DFT results

compound, symmetry, case, method, density of states within about 0.2 eV of the Fermi level [states/eV per atom]
Y2RhSn(010), #11, 5.8 Å thick, r²SCAN, 0.599